Compound	System	Theory	d(La–O_carboxyl) [Å]	La–OH distance [Å]	Shortest La–O(aqua) bond length [Å]	Longest La–O(aqua) distance [Å]
[La(C₃H₂O₄)(OH)(H₂O)₆](aq)	distorted dodecahedral, singlet, ligand bound by 1 carboxyl O; ligand, in any protonation state: malonate	B3LYP-D4/C-PCM with no outer waters	2.533	2.409	2.644	2.849
aqueous [La(C2H4NO2)(OH)(H2O)7]⁺	tricapped trigonal prismatic, singlet, ligand bound by 1 carboxyl O; ligand, in any protonation state: glycinate	B3LYP-D4/C-PCM with no outer waters	2.554	2.539	2.607	2.815